cubic diamond (carbon), Au_C center, charge -1, spin 1, about C3v symmetry, nucleus: C with 4 C at 1.52 to 1.55 Å, 3.94 Å from the atom with the most spin, mean of 6 alike; DD-PBE0 on HSE06 geometries; A_iso(¹³C): 18.1 MHz; dipolar part of the ¹³C hyperfine interaction, (A∥ − A_iso)/2: 1.80 MHz; atomic spin population (Voronoi partitioning): 0.030 electrons
4H-carborundum, Ti_Si–F_i complex, 4H polytype, charge 0, spin 1/2, on the quasi-cubic site of Si, about Cs symmetry, nucleus: C with 4 Si at 1.88 to 1.90 Å, 5.05 Å from the atom with the most spin; PBEsol on HSE06 geometries (remark: this charge is never the stable one); A_iso(¹³C): 18.3 MHz; dipolar part of the ¹³C hyperfine interaction, (A∥ − A_iso)/2: 1.14 MHz; atomic spin population (Voronoi partitioning): 0.013 electrons